Simulation summary

Within r2SCAN+D3(BJ), V3Te2 (No. 69) is found to have a cell volume per atom of 18.9 Å³/atom.
Within r2SCAN meta-GGA, a neutral Ba vacancy (V(Ba)) (site 1 of 2) in LiBa3Ru2O9 (No. 164) (30-atom supercell, elemental reference states) is found to have an energy of formation of 7.99 eV.